{"compound": "wurtzite AlN with Mg on 16.7% of the cation sites and Ta on 8.33% of the cation sites", "system": "(0001) film at +3% biaxial strain, one quasi-random Al36Mg8Ta4N48 cell", "method": "r²SCAN+rVV10", "remark": "not checked against measurements", "longitudinal bulk acoustic wave velocity along the c axis, open circuit [km/s]": 8.25}
{"compound": "c-Si", "system": "complex of Au at a substitutional site and C at a substitutional site, Cs configuration, almost trigonal C3v, q = 0", "method": "RPBE at r²SCAN's lattice", "mean bond length d_C–Si from the defect C to its 3 nearest Si atoms (64-atom host supercell, 1×1×1 k-mesh) [angstrom]": 1.949}
{"compound": "interstitial H in non-crystalline Ga-Zn oxide of metal ratio Ga:Zn = 1:1", "system": "EF at the CBM, referenced to ½H2", "method": "HSE06", "remark": "a learned potential made the glass; not checked against measurements", "standard deviation over samples of the formation energy at the most stable site, charge +1 [eV]": 0.07, "σ(E_f) across samples (lowest-energy site, q = -1, only the hydride for q = -1) [eV]": 0.30}
{"compound": "polar orthorhombic (Pca21) Hf0.5Zr0.5O2 with Ca on 6.25% of the cation sites and Nb on 12.5% of the cation sites", "system": "stress-free, one quasi-random Hf13Zr13Nb4Ca2O64 cell", "method": "HSE06 on r²SCAN+rVV10 geometries", "remark": "not checked against measurements", "calculated bandgap (counting any defect levels) [eV]": 4.41}
{"compound": "InGaZnO4", "space_group": "P2/m", "system": "Ga-site Ta, ordered cation arrangement, most stable geometry at each charge q", "method": "DD-r²SCAN", "remark": "not checked against measurements", "Ω_rel for q = +2 with EF at the valence-band maximum [Å3]": 12.2, "V_rel (q = +2, EF = CBM) [Å3]": 19.6, "dE_f/dε_∥ ((001) biaxial strain, tension positive, charge state +2, EF = E_VBM) [meV/%]": 91, "dE^f/dε under [100] uniaxial tension, charge state +2, EF = EV [meV/%]": 12}
{"compound": "tetragonal (P42/nmc) ZrO2 with Si on 3.12% of the cation sites", "system": "stress-free, one quasi-random Zr31SiO64 cell", "method": "GGA-PBEsol", "remark": "not checked against measurements", "tr(ε∞)/3": 5.53}
{"compound": "gaseous MgClI⁻", "system": "doublet, anion of: chloroiodomagnesium", "method": "ωB97X-D3(BJ)", "Mg–Cl interatomic distance [angstrom]": 2.295, "Mg–I interatomic distance [angstrom]": 2.683, "bond angle ∠(Cl–Mg–I) [deg]": 116}
{"compound": "Ce-doped t-ZrO2 (P42/nmc, 6.25% Ce on cation sites)", "system": "epitaxial constraint: polar phase (001), biaxial strain +1%, orientation of lowest energy for this phase, 1 SQS, Zr30Ce2O64", "method": "r²SCAN+rVV10", "remark": "this method missed its lab check", "energy relative to the polar o-phase (Pca2_1) film [meV per formula unit]": 27.3}
{"compound": "polar orthorhombic (Pca21) Hf0.5Zr0.5O2", "system": "0 GPa, Hf16Zr16O64 quasirandom supercell, single configuration", "method": "r²SCAN+rVV10", "V/N_cation [Å3]": 33.49, "mean anion polar displacement (fluorite reference) [angstrom]": 0.287}
{"compound": "polar Pca2₁ Hf0.5Zr0.5O2 containing Mg on 3.12% of cation sites together with compensating O-site vacancies on 1.56% of O sites", "system": "(111)-oriented film at -2% biaxial strain, single Zr16Hf15MgO63 special quasirandom structure", "method": "r²SCAN+rVV10", "average Bader charge of Mg [e]": 1.77, "average Bader charge of Hf [e]": 2.72, "average Bader charge of Zr [e]": 2.69, "average Bader charge of O [e]": -1.36}
{"compound": "CuAl2", "space_group": "I4/mcm", "system": "Ti-C pair (Ti on Al's site and interstitial C), θ phase structure, 96-site supercell, 1.94 Å apart, sharing 1 host neighbour, C beside 3 Al", "method": "r²SCAN", "remark": "not checked against measurements; the interaction reaches far, so further shells and periodic images may matter; may not be converged with the k-mesh", "pair binding energy (positive when binding is favorable) [eV]": 0.046}
{"compound": "dissociative electron ionisation of an isolated CFClBr molecule into CFBr⁺, atomic chlorine and 2 outgoing electrons", "method": "r²SCAN-D4//ωB97X-D3(BJ)", "remark": "not checked against measurements", "0 K thermochemical threshold energy [eV]": 12.42}
{"compound": "single Ti adatom at a densely packed step edge of Cu(100)", "method": "RPBE", "remark": "the same calculation in r2SCAN+rVV10 missed its lab check on barriers", "upper-terrace surface diffusion activation energy, hop mechanism [eV]": 0.456, "hopping activation energy along the base of the step [eV]": 0.254, "hopping barrier for interlayer transport down the step, measured from the upper-edge site [eV]": 0.940, "Ehrlich–Schwöbel barrier via hopping (saddle-point energy at the step minus that on the terrace) [eV]": 0.605, "exchange barrier for interlayer transport down the step, measured from the upper-edge site [eV]": 0.302, "EES (exchange), descent saddle relative to terrace saddle [eV]": -0.033}
{"compound": "isolated Ru adatom on Pd(100)", "method": "transition-state theory on r²SCAN+rVV10 with PBEsol's prefactor", "remark": "this method missed its lab check on barriers; the slab's magnetism may be an artefact; the prefactor is assumed, and may be tenfold off", "rate per path of the adatom exchange mechanism with a surface-layer atom at 25 °C [s⁻¹]": 1.2, "rate per path of the adatom exchange mechanism with a surface-layer atom at 100 °C [s⁻¹]": 390, "rate per path of the adatom exchange mechanism with a surface-layer atom at 250 °C [s⁻¹]": 270000, "rate per path of the adatom exchange mechanism with a surface-layer atom at 400 °C [s⁻¹]": 1e+07}
{"compound": "amorphous SiO2 with 4.1 OH per nm²", "system": "C atom (in a molecule with no bond to the surface; bonded to 3 H and C) of intact adsorbed RuCpEt(CO)2, coverage 0.69 per nm²", "method": "r²SCAN ΔSCF on r²SCAN+rVV10 geometries", "remark": "its lab check passed, but had no case like this; one small patch, and a learned potential made the glass; the surface is metastable, as it has a lower form", "C 1s BE (vs. E_vac of the adsorbate-free surface, one-point calibration to experiment) [eV]": 289.73}
{"compound": "(2×1)-reconstructed Si0.5Ge0.5(100) with each dimer atom capped by one H", "system": "reaction Si-H* + PH3 → Si-PH2* + H2, surface cell area 1.22 nm², p = 10 Pa", "method": "transition-state theory on HSE06-D3(BJ)//r²SCAN+rVV10", "remark": "r2SCAN+rVV10 missed its lab check on sticking probabilities; one random arrangement of the alloy; with estimated vibrations", "log10[k(250 °C)/s⁻¹] for the adsorbed precursor state reacting": -8.8}